δ-Ni5Ga3 was studied in r²SCAN, where its shear modulus equals 75 GPa and its Young's modulus equals 198 GPa.
monoclinic Mg1 O8 P2 Ra2 [P21/c, monoclinic] was studied in r²SCAN, where its density equals 5.54 g/cm³, its energy above competing phases equals -7 meV/atom and its cohesive energy equals 5.63 eV/atom.
Within r²SCAN, CaLa4Si3O13 [P63] is found to have an electronic permittivity by r2SCAN of 3.54.
Within r²SCAN+rVV10, rhombohedral F6 Pd1 Sn1 [R-3, rhombohedral] is found to have an energy of formation of -2.25 eV per atom.